Simulation summary

[r2SCAN] La2Zn2PSbO2 in P4mm, -1.5% uniaxial strain along [100]: volume = 20 Å³ per atom